First-principles data

crystal; space group; case; functional; remark; result
Fe5Ga; C2/m; (100) surface, 13.8 Å film; HSE; -; "electronic DOS in a window of about ±0.2 eV centered on the Fermi energy 0.303 states/eV per atom; spin polarisation in the vicinity of the Fermi level -15.64 %; largest local magnetic moment (spin contribution) 3.148 μ_B"
Hf4Mn2Ir4NiPtAl4; I-42m; -; HSE; -; formation energy -0.77 eV atom⁻¹
V6WO12; R-3; -; r²SCAN; -; "electronic DOS in a window of about ±0.4 eV centered on the Fermi energy 0.296 states/eV per atom; spin polarisation in the vicinity of the Fermi level 99.84 %; largest local magnetic moment (spin contribution) 1.603 μ_B"
NbWTe4; Cm; sheet, thickness 1 layer; r2SCAN+rVV10; -; electronic DOS in a window of about ±0.2 eV centered on the Fermi energy 0.615 states/eV per atom
(110) BaCa2Mg surface; P4/mmm; 8.3 Å thick; r²SCAN; -; work function φ 2.47 eV
(010) TiIr surface; Cmcm; 12.2 Å thick; r²SCAN; -; electronic DOS in a window of about ±0.4 eV centered on the Fermi energy 0.886 states/eV per atom
Li2BaCd2Ge2; C2/m; -; GGA-PBEsol; -; "lattice parameter along the a axis 7.885 Å; b-axis length 4.543 Å; c lattice constant 9.000 Å; D_calc 5.611 g/cm3; mean nearest-neighbour (NN) spacing 2.803 Å; Ge–neighbour distance averaged over the 10 closest atoms 3.014 Å"
(100) BaAuIn3 surface; I4mm; 9.5 Å thick; GGA-PBEsol; -; work function φ 3.53 eV
V12Al3Sn; Pmmm; neutral aluminum vacancy (Vac_Al) (site 1 of 2), 32-atom supercell; LDA; -; electronic DOS in a window of about ±0.4 eV centered on the Fermi energy 1.348 states/eV per atom
NaAg3ZrSeS3; R3m; -; HSE; -; Debye temperature derived from elastic moduli 197.5 K
SrMg2InGe; I4mm; -; WC; -; electronic DOS in a window of about ±0.4 eV centered on the Fermi energy 0.288 states/eV per atom
Ga8P3As4Sb; Pm; neutral gallium vacancy (VGa) (site 3 of 8), vs. pure elements, 32 atoms/cell; rev-vdW-DF2; doubtful: it includes the strain energy of another functional's geometry; formation enthalpy 2.04 eV
In2AlPSb2; I-4m2; -; PET-OMat-S (machine-learned potential); -; formation energy -0.14 eV atom⁻¹
TaMo3Si2Ge6; Pm; -; HSE; -; electronic DOS in a window of about ±0.4 eV centered on the Fermi energy 0.164 states/eV per atom
NaZnSeH; R-3m; zinc-site copper (CuZn), 1 of 8 replaced; r²SCAN; -; "cell spin magnetic moment 1 μ_B; largest local magnetic moment (spin contribution) 0.338 μ_B"
Fe5Co; P-1; -; MEAM (force field); -; B_0 189 GPa
Nb2Sn3; Cmce; -; GGA-PBEsol; -; "electronic DOS in a window of about ±0.4 eV centered on the Fermi energy 0.573 states/eV per atom; G_Hill 54.59 GPa; VRH Young's modulus 142.8 GPa; Hill-averaged Poisson ratio 0.308; speed of sound (longitudinal, polycrystalline) 4.778 km/s; transverse sound velocity v_t of the polycrystalline aggregate 2.519 km/s"
Rh2SnPb3; Fmm2; -; rev-vdW-DF2; doubtful: it includes the strain energy of another functional's geometry; energy relative to the composition-weighted average of RhSn2 and RhPb2 in their I4/mcm forms 7.280 meV per atom
BeHgS2; R3m; -; LDA+SOC; doubtful: it includes the strain energy of another functional's geometry; formation energy -0.60 eV atom⁻¹
K2Na2SSe; P4mm; neutral H interstitial, 24-atom cell; LDA; -; "cell spin magnetic moment 1 μ_B; largest local magnetic moment (spin contribution) 0.341 μ_B"
(11-20) HfTi3C2N2 surface; R3m; 7.7 Å thick; HSE12; -; calculated band gap 0.00 eV
(110) Y4Ag3Zn surface; P4/mmm; 12.6 Å thick; HSE; doubtful: it includes the strain energy of another functional's geometry; surface energy 1.09 J/m2
Al6AsSb5; Cm; P substituting for Sb (site 4 of 5), 1 in 30; r2SCAN+D4; -; ΔE_sub -0.73 eV
CaHgI2; R-3m; -; N12; -; effective mass of electrons 1.03 m_e